First-principles data

Task: estimate the DFT (r2SCAN) result for HfTiNS [#160].
Answer: theoretical density 8.526 g/cm^3, nearest-neighbor distance averaged over all atoms 2.268 Å, a 3.241 Å, c 17.50 Å and mean distance between the nitrogen site and the 6 closest atoms 2.202 Å

Task: estimate the DFT (r2SCAN) result for LaY$_{3}$P$_{4}$ [#221].
Answer: theoretical density 4.537 g/cm^3, nearest-neighbor distance averaged over all atoms 2.893 Å, a 5.787 Å, average distance between La and its 6 nearest neighbours 2.893 Å and average distance between Y and its 6 nearest neighbours 2.893 Å

Q: What does DFT (r2SCAN) give for AgSb$_{3}$S$_{6}$ [#12]?
A: The theoretical density is 4.692 g/cm^3, the nearest-neighbor distance averaged over all atoms is 2.529 Å, the a is 13.33 Å, the lattice constant b is 3.760 Å, the c is 9.453 Å and the β (conventional cell) is 95.94 deg.

Task: estimate the DFT (r2SCAN) result for WRhCu$_{4}$ [#216].
Answer: theoretical density 12.20 g/cm^3, nearest-neighbor distance averaged over all atoms 2.487 Å, a 6.653 Å and mean distance between the tungsten site and the 16 closest atoms 2.789 Å

Task: estimate the DFT (r2SCAN) result for In2CO [R-3m].
Answer: theoretical density 7.240 g/cm^3, nearest-neighbor distance averaged over all atoms 2.238 Å, a 3.472 Å, c 33.97 Å and average distance from the In site to the atoms in its nearest-neighbour shell 2.310 Å

Q: What does hybrid DFT (HSE06) give for Cs2VI3F [Immm]?
A: The theoretical density is 4.522 g/cm^3, the nearest-neighbor distance averaged over all atoms is 2.952 Å, the a is 4.307 Å, the lattice constant b is 6.169 Å, the c is 19.81 Å and the mean distance between the cesium site and the 7 closest atoms is 3.777 Å.

Task: estimate the DFT-PBEsol result for zinc diarsenide [#164].
Answer: theoretical density 6.475 g/cm^3, nearest-neighbor distance averaged over all atoms 2.629 Å, a 3.637 Å, c 4.819 Å and mean distance between the zinc site and the 6 closest atoms 2.658 Å
In experiments on ZnAs2 (orthorhombic), the density is 5.08 g/cm³.

Q: What does DFT (r2SCAN) give for V3Al4 [Immm]?
A: The theoretical density is 4.319 g/cm^3, the nearest-neighbor distance averaged over all atoms is 2.540 Å, the a is 2.655 Å, the lattice constant b is 4.259 Å, the c is 17.73 Å and the average distance from the Al site to the atoms in its nearest-neighbour shell is 2.514 Å.

Task: estimate the DFT-PBEsol result for TiIr$_{2}$Ga [#123].
Answer: theoretical density 14.69 g/cm^3, nearest-neighbor distance averaged over all atoms 2.640 Å, a 2.898 Å, c 6.755 Å and mean distance between the titanium site and the 12 closest atoms 2.757 Å

Task: estimate the DFT (r2SCAN) result for Ta$_{10}$VMo [#12].
Answer: theoretical density 15.50 g/cm^3, nearest-neighbor distance averaged over all atoms 2.782 Å, a 9.260 Å, lattice constant b 6.543 Å, c 7.297 Å and β (conventional cell) 108.5 deg

Q: What does DFT (r2SCAN) give for Ga5PSb4 [R3m]?
A: The theoretical density is 5.314 g/cm^3, the nearest-neighbor distance averaged over all atoms is 2.562 Å, the a is 4.248 Å, the c is 51.98 Å and the mean distance between the gallium site and the 4 closest atoms is 2.602 Å.

Q: What does r2SCAN+D3(BJ) give for SnSSe [#164]?
A: The theoretical density is 5.166 g/cm^3, the nearest-neighbor distance averaged over all atoms is 2.626 Å, the a is 3.742 Å, the c is 12.18 Å and the mean distance between the tin site and the 6 closest atoms is 2.641 Å.
Experimentally, it has a = 3.716 Å (CdI2 type (C6)).

Q: What does DFT (r2SCAN) give for Zr$_{2}$RhNiCu$_{2}$Al$_{2}$ [#115]?
A: The theoretical density is 7.292 g/cm^3, the nearest-neighbor distance averaged over all atoms is 2.671 Å, the a is 4.388 Å, the c is 6.211 Å and the mean distance between the zirconium site and the 14 closest atoms is 2.866 Å.

Task: estimate the DFT (r2SCAN) result for CaSO$_{2}$ [#41].
Answer: theoretical density 3.043 g/cm^3, nearest-neighbor distance averaged over all atoms 1.817 Å, a 5.720 Å, lattice constant b 6.430 Å, c 6.179 Å and ⟨d$_{NN}$⟩ for O 1.603 Å

Task: estimate the hybrid DFT (HSE06) result for Tl$_{2}$TiBr$_{6}$ [#12].
Answer: theoretical density 5.263 g/cm^3, nearest-neighbor distance averaged over all atoms 2.710 Å, a 12.83 Å, lattice constant b 7.423 Å, c 7.630 Å and β (conventional cell) 125.6 deg

Task: estimate the DFT (r2SCAN) result for ordered Na$_{0.5}$Li$_{0.5}$CoO$_{2}$ [#166] (2 + 2 superlattice).
Answer: theoretical density 5.109 g/cm^3, nearest-neighbor distance averaged over all atoms 1.991 Å, a 2.846 Å, c 58.89 Å, average distance between Li and its 6 nearest neighbours 2.098 Å and average distance between Na and its 6 nearest neighbours 2.296 Å

Task: estimate the DFT (r2SCAN) result for Ba4H4At3I [I4mm].
Answer: theoretical density 5.925 g/cm^3, nearest-neighbor distance averaged over all atoms 3.025 Å, a 6.756 Å, c 16.09 Å and mean distance between the iodine site and the 9 closest atoms 3.634 Å

Task: estimate the DFT (r2SCAN) result for NaAgMgSnS4 [I-4].
Answer: theoretical density 3.364 g/cm^3, nearest-neighbor distance averaged over all atoms 2.475 Å, a 5.620 Å, c 12.57 Å and mean distance between the magnesium site and the 4 closest atoms 2.469 Å

Q: What does DFT-PBEsol give for ZrTi3C4 [Pm-3m]?
A: The theoretical density is 5.499 g/cm^3, the nearest-neighbor distance averaged over all atoms is 2.202 Å, the a is 4.404 Å and the mean distance between the titanium site and the 6 closest atoms is 2.202 Å.

Task: estimate the DFT (r2SCAN) result for Ba$_{6}$ZrSe$_{5}$O$_{3}$ [#42].
Answer: theoretical density 4.931 g/cm^3, nearest-neighbor distance averaged over all atoms 2.626 Å, a 10.58 Å, lattice constant b 12.40 Å, c 13.94 Å and average distance from the O site to the atoms in its nearest-neighbour shell 2.038 Å

Task: estimate the hybrid DFT (HSE06) result for InScGe2O7 [C2].
Answer: theoretical density 4.952 g/cm^3, nearest-neighbor distance averaged over all atoms 1.808 Å, a 6.633 Å, lattice constant b 8.772 Å, c 4.932 Å and β (conventional cell) 102.9 deg

Task: estimate the DFT (r2SCAN) result for Sc$_{2}$AuZn [#123].
Answer: theoretical density 7.747 g/cm^3, nearest-neighbor distance averaged over all atoms 2.905 Å, a 4.720 Å, c 3.389 Å and mean distance between the scandium site and the 7 closest atoms 2.905 Å

Q: What does DFT (r2SCAN) give for In2B2N3As [Pmm2]?
A: The theoretical density is 5.625 g/cm^3, the nearest-neighbor distance averaged over all atoms is 1.816 Å, the a is 2.740 Å, the lattice constant b is 3.066 Å, the c is 12.94 Å and the average distance from the B site to the atoms in its nearest-neighbour shell is 1.627 Å.

Task: estimate the DFT (r2SCAN) result for GaAl$_{2}$Sb$_{3}$ [#44].
Answer: theoretical density 4.611 g/cm^3, nearest-neighbor distance averaged over all atoms 2.666 Å, a 4.366 Å, lattice constant b 13.09 Å, c 6.163 Å and mean distance between the antimony site and the 4 closest atoms 2.671 Å

Q: What does DFT (r2SCAN) give for Na7NbO6 [R3]?
A: The theoretical density is 3.207 g/cm^3, the nearest-neighbor distance averaged over all atoms is 2.151 Å, the a is 6.400 Å, the c is 15.32 Å and the mean distance between the niobium site and the 6 closest atoms is 2.040 Å.

Q: What does DFT-PBEsol give for Ta$_{2}$NbMn$_{3}$Co$_{3}$Ga$_{3}$ [#44]?
A: The theoretical density is 11.00 g/cm^3, the nearest-neighbor distance averaged over all atoms is 2.539 Å, the a is 4.152 Å, the lattice constant b is 12.46 Å, the c is 5.872 Å and the average distance between Ta and its 8 nearest neighbours is 2.542 Å.

Q: What does DFT-PBEsol give for ordered SrS$_{0.5}$Te$_{0.5}$ [#166]?
A: The theoretical density is 4.481 g/cm^3, the nearest-neighbor distance averaged over all atoms is 3.095 Å, the a is 4.428 Å, the c is 21.93 Å and the mean distance between the strontium site and the 6 closest atoms is 3.146 Å.

Task: estimate the DFT (r2SCAN) result for ScHf$_{5}$ [#189].
Answer: theoretical density 11.51 g/cm^3, nearest-neighbor distance averaged over all atoms 3.123 Å, a 5.568 Å, c 5.036 Å and average distance between Hf and its 12 nearest neighbours 3.170 Å

Q: What does DFT (r2SCAN) give for Mg$_{2}$ZrS$_{4}$ [#12]?
A: The theoretical density is 2.763 g/cm^3, the nearest-neighbor distance averaged over all atoms is 2.473 Å, the a is 13.53 Å, the lattice constant b is 3.913 Å, the c is 6.311 Å and the β (conventional cell) is 105.3 deg.

Q: What does DFT (r2SCAN) give for SrPdCl6 [R-3m]?
A: The theoretical density is 3.068 g/cm^3, the nearest-neighbor distance averaged over all atoms is 2.413 Å, the a is 10.17 Å, the c is 7.369 Å and the average distance from the Cl site to the atoms in its nearest-neighbour shell is 2.331 Å.

Task: estimate the DFT (r2SCAN) result for ordered Sc$_{0.6}$Ga$_{0.4}$N [#166].
Answer: theoretical density 5.412 g/cm^3, nearest-neighbor distance averaged over all atoms 2.182 Å, a 3.126 Å, c 37.45 Å and mean distance between the gallium site and the 6 closest atoms 2.158 Å

Q: What does DFT (r2SCAN) give for Ag3Ga [Pm-3m]?
A: The theoretical density is 9.641 g/cm^3, the nearest-neighbor distance averaged over all atoms is 2.883 Å, the a is 4.077 Å and the mean distance between the gallium site and the 12 closest atoms is 2.883 Å.